Calculated properties

When TaSiGe₂ [P4̄m2, tetragonal] is calculated with DFT-LDA (remark: doubtful: it includes the strain energy of another functional's geometry), the excess enthalpy over a mechanical mixture of F4̄3m SiGe and F4̄3m TaGe is 155.8 meV per atom.
We ran SCAN on TaSi₃Ge₄ [P4̄3m, cubic] (remark: doubtful: it includes the strain energy of another functional's geometry) and found that its excess enthalpy over a mechanical mixture of F4̄3m SiGe and F4̄3m TaGe is 147.8 meV per atom.
When Ta₃SiGe₄ [P4̄3m, cubic] is calculated with r²SCAN (remark: doubtful: the cell and its end members may not have kept one structure), the excess enthalpy over a mechanical mixture of F4̄3m SiGe and F4̄3m TaGe is 110.8 meV per atom.